{"formula": "Tb2PmLi3Se6", "sg": "C2/m", "xc": "r²SCAN shifted to the HSE06 gap", "refractive index in the long-wavelength limit": 2.48, "high-frequency dielectric constant ε∞": 6.16, "refractive index at 589 nm": 2.67, "optical anisotropy Δn in the long-wavelength limit": 0.111, "birefringence at a wavelength of 589 nm": 0.150, "direct-transition absorption onset at α = 1 × 10⁴ cm⁻¹ [eV]": 3.34}
{"formula": "BaCrAs2O8", "sg": "C2/m", "xc": "r²SCAN+U shifted to the HSE06 gap", "theoretical absorption threshold measured from the band-gap energy [eV]": 0.36, "direct-transition absorption onset at α = 10 × 10⁴ cm⁻¹ [eV]": 2.97, "direct absorption coefficient at 589 nm [per μm]": 0.00, "limiting efficiency of a 0.5-micrometre-thick solar cell based on the direct absorption spectrum [%]": 10.1}
{"formula": "Cu4IrTa", "sg": "F-43m", "xc": "r2SCAN meta-GGA", "B0 [GPa]": 234}
{"formula": "La2YAs3", "sg": "I4/mmm", "xc": "r²SCAN+rVV10", "small-sphere absorption in water over the 400–700 nm range [μm²/μm³]": 10, "small-sphere absorption in water over the 700–1350 nm range [μm²/μm³]": 4.3}
{"formula": "Sr4P3", "sg": "I-43d", "xc": "r²SCAN+rVV10", "DOS at the Fermi level [per eV per atom]": 0.93}
{"formula": "Al8YBa3", "sg": "R3m", "xc": "r2SCAN meta-GGA", "energy width ΔE of the hyperbolic window [eV]": 0.00, "mean ε2 over 800–2500 nm (interband only, no Drude term)": 43}
{"formula": "Sn7Os3", "sg": "Im-3m", "xc": "r2SCAN meta-GGA", "ε2 at 3 eV excluding the intraband (Drude) term": 23, "ε2 at 5 eV excluding the intraband (Drude) term": 21}
{"formula": "BiSnPdBa", "sg": "Cmcm", "xc": "r²SCAN+rVV10", "mean atoms-in-molecules (AIM) basin volume for Ba [Å^3]": 28.3, "mean atoms-in-molecules (AIM) basin volume for Pd [Å^3]": 24.0, "mean atoms-in-molecules (AIM) basin volume for Sn [Å^3]": 25.0, "mean atoms-in-molecules (AIM) basin volume for Bi [Å^3]": 38.6}